Computed values

Crystal, Symmetry, Case, Theory, Remark, Result
HfVPtS6, P3m1, on the lattice of HfNbPtS6, r2SCAN+rVV10, without LO-TO splitting, highest Γ-point phonon frequency 346 cm⁻¹
LT-TiPtGe, -, +2% uniaxial strain along [001], DFT-HSE06, -, calculated bandgap 1.60 eV